Within PET-OMat-S (machine-learned potential), a Se-for-Te substitution (SeTe) (site 2 of 2) in Y3SnTe2 (C2/c) (1 in 12) is found to have a substitution energy of -0.66 eV.
The (11-20) surface of CsSrBr3 (R3c) (16.7 Å film) was studied in HSE06 hybrid DFT, where its calculated band gap equals 5.34 eV.
Within DFT (PBEsol), the (100) surface of ScFeSi (I4/mmm) (5.8 Å film) is found to have a density of states within about 0.2 eV of the Fermi level of 0.990 states/eV per atom, a spin polarisation near the Fermi level of -28.73 % and a largest spin moment on one atom of 1.587 μB.
A Ru-for-Mo substitution (RuMo) in scheelite-type BaMoO4 (1 in 8) was studied in HLE17, where its net spin moment of the cell equals 2 μB and its largest spin moment on one atom equals 1.074 μB.
Within TM, the (100) surface plane of BaAu2InSn (I-4m2) (4.6 Å film) (remark: doubtful) is found to have a density of states within about 0.2 eV of the Fermi level of 0.614 states/eV per atom.
YInSn (P3m1) was studied in vdW-DF-cx, where its density of states within about 0.2 eV of the Fermi level equals 0.171 states/eV per atom and its mean Fermi velocity equals 4.647 10⁵ m/s.
Within DFT (PBEsol), the (110) surface plane of MgHf2S4 (C2/m) (10.2 Å film) is found to have a calculated band gap of 0.00 eV.
Within BLYP, Y3Sn4 (Cmcm) (remark: doubtful: it includes the strain energy of another functional's geometry) is found to have a formation energy of -0.51 eV per atom.
Within HSE06 hybrid DFT, the (110) surface of Sc3Ru2Cu (P4/mmm) (6.8 Å film) is found to have a work function of 3.99 eV.
A film, in (11-20) orientation, of Sc2SiS (about 7 Å thick ({110} on the underlying cubic axes), with Ga for the outermost Sc) was studied in DFT (PBEsol), where its work function equals 4.49 eV.
Within DFT-LDA, RbAgBr3 (I4/m) is found to have a density of states within about 0.4 eV of the Fermi level of 0.269 states/eV per atom.
TiNb3C2N2 (I4/mmm) was studied in HSE06 hybrid DFT, where its density of states within about 0.2 eV of the Fermi level equals 0.332 states/eV per atom.
Within SevenNet-0 (machine-learned potential), Cs2PdTeO6 (P-3m1) is found to have a formation energy of -1.12 eV per atom.
Within r2SCAN meta-GGA, Sr substituting for Cs in Cs2Li2HfSe4 (C222) (1 in 8) is found to have a substitution energy of 1.19 eV.
Within DFT-LDA, the (100) surface plane of TiTe (Pnma) (10.1 Å film) is found to have a surface energy of 1.69 J/m².
Neutral Pd on the Sr site (PdSr) in BaSrMgPd (R3m) (28-atom cell) was studied in DFT-LDA, where its density of states within about 0.4 eV of the Fermi level equals 0.601 states/eV per atom.
Within DFT (PBEsol), GaAl4N2P3 (I-4m2) is found to have a formation energy of -0.65 eV per atom.
Within DFT (PBEsol), the (100) surface of VMoTaO6 (P-421m) (7.1 Å film) (remark: doubtful) is found to have a surface energy of 1.44 J/m².
The (10-11) surface plane of NaMnCl3 (R-3) (5.4 Å film) was studied in r2SCAN meta-GGA, where its electron affinity equals 2.67 eV.
Within N12, La2Ir4ZnGe3 (P-4m2) is found to have a density of states within about 0.4 eV of the Fermi level of 0.571 states/eV per atom.
La2ScAlO6 (P21/c) was studied in HSE06 hybrid DFT, where its calculated widest gap near the Fermi level equals 5.912 eV and its calculated gap between filled and empty levels equals 5.912 eV.
A (001) film of BaIr4In6 (about 10 Å thick (on the ordered crystal's own axes), with Ga for the outermost In) was studied in r2SCAN meta-GGA, where its work function equals 3.85 eV.
The (100) surface plane of TaNb8 (I4/mmm) (9.8 Å film) was studied in HSE06 hybrid DFT, where its density of states within about 0.2 eV of the Fermi level equals 0.640 states/eV per atom.
The neutral S vacancy (VS) (next to 2 La and 4 Tl) in LaTl5S4 (P-1) (30-atom cell, from the pure elements) was studied in DFT (PBEsol), where its formation energy equals 2.75 eV.